DFT results

Cu2HfVO4 [P4/mmm], at 16 GPa by revPBE → D(E) averaged from about 0.2 eV below to about 0.2 eV above EF 0.308 states/eV per atom, electron spin polarization in an energy window around EF 31.30 %, largest local magnetic moment (spin contribution) 1.990 μB
orthorhombic MoB4 (molybdenum tetraboride) [No. 58], constrained to the CrB4 lattice by DFT-PBEsol → D(E) averaged from about 0.4 eV below to about 0.4 eV above EF 0.072 states/eV per atom
cubic AlMn2Nb [No. 225] by DFT-r2SCAN → magnetization M 0.92 μ_B/atom
rhombohedral Fe2HfO6Pb [No. 155] by DFT-PBE (remark: not the ground state) → formation energy from the elements -1.65 eV/atom